{"compound": "cubic BN (F-43m) with a 3.12% Be fraction on the B sublattice (2.7×10²¹ cm⁻³)", "system": "periodic dopants in charge state q = 0, undoped lattice parameters from r2SCAN, w/o SOC", "method": "TASK on r²SCAN geometries", "remark": "not checked against measurements", "number of free holes per dopant atom": 1}
{"compound": "CdTe:P (F-43m, N_P = 2.3×10²⁰ cm⁻³, 1.56% of Te sites)", "system": "regular array of uncharged dopant atoms, r2SCAN+rVV10-optimized cell of the undoped host, spin-orbit effects omitted", "method": "DFT-r2SCAN", "remark": "not checked against measurements", "number of free holes per dopant atom": 1}
{"compound": "crystalline BAs (F-43m) containing 6.25 Ge_As impurities per hundred As sites (2.3×10²¹ cm⁻³)", "system": "periodic dopants in charge state q = 0, undoped lattice parameters from r2SCAN, w/o SOC", "method": "DFT-r2SCAN", "remark": "not checked against measurements", "number of free holes per dopant atom": 1}
{"compound": "InSb:C (F-43m, N_C = 9.0×10²⁰ cm⁻³, 6.25% of Sb sites)", "system": "regular array of uncharged dopant atoms, r2SCAN+rVV10-optimized cell of the undoped host, spin-orbit effects omitted", "method": "HSE06 on r²SCAN geometries", "remark": "not checked against measurements", "number of free holes per dopant atom": 1, "calculated undoped host band gap [eV]": 0.320}
{"compound": "2H-MoSe2:V (P63/mmc, [V] = 6.7×10²⁰ cm⁻³, 4.17% of Mo sites)", "system": "bulk layered material, ordered neutral dopants, lattice constants fixed at pristine r2SCAN+rVV10 values, SOC neglected", "method": "TASK on r²SCAN+rVV10 geometries", "remark": "not checked against measurements", "number of free holes per dopant atom": 1}
{"compound": "heavily Mg-doped InAlP2 (P-4m2) with 6.25% substitution on the Al sublattice (6.8×10²⁰ cm⁻³)", "system": "chemically ordered alloy, periodic neutral impurities, r2SCAN lattice of the undoped host, spin-orbit coupling neglected", "method": "LAK on r²SCAN geometries", "remark": "not checked against measurements", "number of free holes per dopant atom": 1}
{"compound": "γ-InSe:Cd (R3m) with 6.25% of In replaced by Cd (1.1 × 10^21 cm^-3)", "system": "bulk van der Waals crystal, ordered neutral dopants on the site next to 3 Se and 1 In in the layer's lower half along z, lattice fixed at undoped-host r2SCAN+rVV10 values, 3m site, without spin-orbit coupling", "method": "HSE06 on r²SCAN+rVV10 geometries", "remark": "not checked against measurements; another form is close in energy, and other methods may prefer it", "number of free holes per dopant atom": 1}
{"compound": "2H-phase WSe2 (P63/mmc) with 12.5% substitution of V for W (dopant density 2.0×10²¹ cm⁻³)", "system": "bulk layered material, ordered neutral dopants, lattice constants fixed at pristine r2SCAN+rVV10 values, SOC neglected", "method": "TASK on r²SCAN+rVV10 geometries", "remark": "not checked against measurements; one dopant per cell can't show mixed charge states", "number of free holes per dopant atom": 1}